Simulation summary

crystal; space group; case; theory; remark; result
ScAl3; Pm-3m, no. 221; freestanding 1.02-nm-thick (100)-oriented thin film, 5 atomic layers thick, Al-terminated top and bottom, top side covered with 6 ordered F adatoms per nm², current in the [011] direction at 300 K; r2SCAN; not checked against measurements; "ballistic conductance per unit width G/W 5.23 G₀/nm; area-normalized ballistic conductance 0.397 ×10¹⁵ S/m²; ratio of ballistic conductance per cross-sectional area to that of the bulk 0.695; (σ/τ)/(σ/τ)_bulk at equal constant τ 0.508; G_bal/G_bal,clean along the same crystal direction 0.754"
Cu; Fm-3m, no. 225; freestanding 1.24-nm-thick (111)-oriented thin film, number of atomic layers: 6, T: 300 K, transport axis: [10-1]; r2SCAN; not checked against measurements; "ballistic conductance per unit width G/W 19.3 G₀/nm; area-normalized ballistic conductance 1.21 ×10¹⁵ S/m²; ratio of ballistic conductance per cross-sectional area to that of the bulk 1.03; (σ/τ)/(σ/τ)_bulk at equal constant τ 0.983"
Ir; Fm-3m, no. 225; freestanding 1.78-nm-thick (111)-oriented thin film, thickness: 8 atomic layers, top-side adsorbate: ordered N at 7.8 atoms/nm², temperature: 300 K, transport direction: [10-1]; r2SCAN; "not checked against measurements; the adsorbed layer is unstable against desorbing as molecules"; "ballistic conductance per unit width G/W 33.7 G₀/nm; area-normalized ballistic conductance 1.47 ×10¹⁵ S/m²; ratio of ballistic conductance per cross-sectional area to that of the bulk 0.730; (σ/τ)/(σ/τ)_bulk at equal constant τ 0.512; G_bal/G_bal,clean along the same crystal direction 0.844"
MoP; P-6m2, no. 187; freestanding 1.13-nm-thick (11-20)-oriented thin film, number of atomic layers: 7, T: 300 K, transport axis: [1-100]; RPBE on rescaled r²SCAN geometries; "not checked against measurements; functionals differ widely on its moments; very sensitive to the Fermi level"; "Sharvin conductance per width GSh/W at a Fermi-level offset of -0.2 eV 5.97 G₀/nm; Sharvin conductance per width GSh/W at a Fermi-level offset of -0.1 eV 4.74 G₀/nm; Sharvin conductance per width GSh/W at a Fermi-level offset of +0.1 eV 4.95 G₀/nm; Sharvin conductance per width GSh/W at a Fermi-level offset of +0.2 eV 5.70 G₀/nm"
W; Im-3m, no. 229; freestanding 1.12-nm-thick (110)-oriented thin film, number of atomic layers: 5, T: 300 K, transport axis: [001]; PBEsol on rescaled r²SCAN geometries; not checked against measurements; "Sharvin conductance per width GSh/W at a Fermi-level offset of -0.2 eV 16.2 G₀/nm; Sharvin conductance per width GSh/W at a Fermi-level offset of -0.1 eV 16.7 G₀/nm; Sharvin conductance per width GSh/W at a Fermi-level offset of +0.1 eV 20.1 G₀/nm; Sharvin conductance per width GSh/W at a Fermi-level offset of +0.2 eV 21.2 G₀/nm"
NiAl; Pm-3m; free-standing 0.41 nm thick (111) film, 5 atomic layers, both faces Al-terminated, 300 K, current along [10-1]; RPBE on rescaled r²SCAN geometries; not checked against measurements; "Sharvin conductance per width GSh/W at a Fermi-level offset of -0.2 eV 6.02 G₀/nm; Sharvin conductance per width GSh/W at a Fermi-level offset of -0.1 eV 5.57 G₀/nm; Sharvin conductance per width GSh/W at a Fermi-level offset of +0.1 eV 4.02 G₀/nm; Sharvin conductance per width GSh/W at a Fermi-level offset of +0.2 eV 3.39 G₀/nm"
AlIr; Pm-3m, no. 221; freestanding 1.91-nm-thick (110)-oriented thin film, number of atomic layers: 9, T: 300 K, transport axis: [1-10]; PBEsol on rescaled r²SCAN geometries; not checked against measurements; "ballistic conductance per unit width G/W 6.84 G₀/nm; area-normalized ballistic conductance 0.279 ×10¹⁵ S/m²; ratio of ballistic conductance per cross-sectional area to that of the bulk 0.868; (σ/τ)/(σ/τ)_bulk at equal constant τ 0.765"
Ag; Fm-3m, no. 225; freestanding 3.08-nm-thick (111)-oriented thin film, number of atomic layers: 13, T: 300 K, transport axis: [10-1]; RPBE on rescaled r²SCAN geometries; not checked against measurements; "ballistic conductance per unit width G/W 34.7 G₀/nm; area-normalized ballistic conductance 0.852 ×10¹⁵ S/m²; ratio of ballistic conductance per cross-sectional area to that of the bulk 0.983; (σ/τ)/(σ/τ)_bulk at equal constant τ 0.954"